## pyrrole adsorbed on α-cristobalite SiO2(101) with 4.9 single silanols per nm², coverage 0.61 per nm², intact
HSE06-D3//r2SCAN+rVV10 results
remark: the same calculation in r2SCAN+rVV10 missed its lab check
electronic adsorption energy ΔE_ads, exothermic negative: -0.79 eV

## interstitial H in amorphous In-Ga-Zn oxide (In:Ga:Zn = 1:4:1), mean over sites, Fermi level at the conduction band minimum, against ½H2
DD-PBE0 results
remark: a learned potential made the glass; not checked against measurements; some of its traps are shallow in r2SCAN, and may ionise in a larger cell
E^f (q = -1): -0.08 eV

## gas-phase dissociative ionization e⁻ + AsH2(tBu) → AsH(tBu)⁺ (rearranged) + H + 2 e⁻
ωB97M-V//ωB97X-D3(BJ) results
remark: not checked against measurements
minimum energy thermochemically required for the reaction at 0 K: 10.73 eV

## adsorbate-free β-Si₃N₄(0001), F atom (in F4W; bonded to W; one of 3 alike) of reacted WF6 (split into F4W (on N and Si) and 2 × F (on Si)), coverage 0.67 per nm²
PBEsol ΔSCF on r2SCAN+rVV10 geometries results
remark: its lab check passed, but had no case like this; the surface is metastable, as it has a lower form; other products may be lower; less sure, as electrons probably drifted into a level that the hole pulls down
F 1s core-level binding energy (CLBE, from the surface's pre-adsorption vacuum level, aligned to one measured peak): 692.20 eV

## nitrogen ingress at the (0001) face of ruthenium, the most weakly bound atom of an adsorbed layer of 5.2 N atoms/nm² (3 per cell), with the others left on the surface, from its most stable site up to 2.15 Å deep to that 2.15 to 4.3 Å deep
BEEF-vdW on rescaled rev-vdW-DF2 geometries results
remark: not checked against measurements
overall classical barrier height (ZPE excluded): 1.63 eV

## gaseous Ni(dmap)2⁻, doublet, anion of: bis(1-dimethylamino-2-propoxo)nickel
ωB97X-D3(BJ) results
centre-to-ligand Ni–O distance: 2.019 Å
centre-to-ligand Ni–N distance: 2.133 Å
angle subtended at Ni by two N atoms: 180 degrees
narrowest N–Ni–O angle: 85 degrees
∠(N–Ni–O)_max: 95 degrees
angle subtended at Ni by two O atoms: 175 degrees

## hydroxylated monoclinic ZrO₂ (001) facet with 7.5 μ-OH groups per nm², Cl atom (in Cl3Hf; bonded to Hf; one of 2 alike) of the adsorbed product of the step O-H* + HfCl4 → O-HfCl3* + HCl, coverage 0.93 per nm²
PBEsol ΔSCF on r2SCAN+rVV10 geometries results
remark: not checked against measurements; the product may have lower forms
Cl 2p3/2 core-level shift with respect to Hf-bound Cl in gaseous HfCl₄: -2.91 eV

## product complex of the gas-phase abstraction Ni(acac)2 + OH → Ni(CH3C(O)CHC(CH2)O)(acac) + H2O, quartet; acac: acetylacetonate
PBE0-D3(BJ)//ωB97X-D3(BJ) results
remark: not checked against measurements; a ground state's spin is unsure
relative enthalpy ΔH at 298 K (isolated reactants taken as zero): -142.3 kJ mol⁻¹

## the reaction CH2CO* → CH2C* + O* on Co(0001)
r2SCAN+rVV10//rev-vdW-DF2 results
remark: not checked against measurements
energy of reaction with all species adsorbed separately: -0.65 eV

## polar orthorhombic (Pca21) HfO2, (011) film at +2% biaxial strain, single domain, axis 1 the long one and 3 along the polarization as counted from fluorite
r²SCAN results
remark: not checked against measurements
stiffness tensor element c44: 93 GPa
stiffness tensor element c55: 68 GPa
stiffness tensor element c66: 119 GPa

## gaseous WF2(OH), name: difluoro(hydroxo)tungsten
ωB97M-V//ωB97X-D3(BJ) results
tungsten 6s content of the orbital containing the added electron in the relaxed negative ion: 49 %
tungsten 5d content of the orbital containing the added electron in the relaxed negative ion: 42 %
share of the attached electron's orbital in the relaxed anion not accounted for by the isolated atoms' occupied shells: 6 %
r_rms (added-electron orbital, anion at its optimized geometry): 2.1 Å

## atomic H adsorbed on Si-terminated C54-TiSi2(111) precovered with 7.3 Cl per nm², 1.36 nm² cell
optB88-vdW//rev-vdW-DF2 results
remark: the same calculation in rev-vdW-DF2 missed its lab check on clean surfaces; the surface itself rearranges; the layer has a lower arrangement that the search missed; may include a further rebuilding of the surface
formation energy w.r.t. H₂ gas: -0.41 eV
adsorption energy difference from the bare surface (positive if weaker): -0.16 eV